First-principles data

Q: What does r2SCAN+rVV10 give for phenol adsorbed on hydroxylated α-Al2O3(0001), with 15.3 bridging OH per nm² (molecularly adsorbed at 0.73 per nm²)?
A: The shortest hydrogen-to-acceptor distance, O-H···O, with the H from the adsorbate is 1.57 angstrom and the largest change in O-H bond length on adsorption is 0.055 angstrom.

Q: What does r2SCAN+rVV10 give for HF on low-cristobalite SiO2(101) with OSiMe3 and OH densities of 2.4 and 2.4 per nm², respectively (molecularly adsorbed at 0.61 per nm²) (remark: one of several forms of this termination)?
A: The min. d(H···O), H-bond with the adsorbed molecule's F-H as the donor is 1.63 angstrom and the largest change in F-H bond length on adsorption is 0.033 angstrom.

Q: What does r2SCAN+rVV10 give for phenol adsorbed on β-Si3N4(0001) with 6.0 NH2 and 6.0 NH per nm² (molecularly adsorbed at 0.67 per nm²)?
A: The min. d(H···N), H-bond with the adsorbed molecule's O-H as the donor is 1.72 angstrom, the largest change in O-H bond length on adsorption is 0.045 angstrom and the largest change in C-O bond length on adsorption is -0.015 angstrom.